First-principles data

[PBEsol+D3(BJ)] romarchite (SnO) (remark: doubtful: it includes the strain energy of another functional's geometry): energy per atom referenced to the Cmc21 structure = -126.7 meV per atom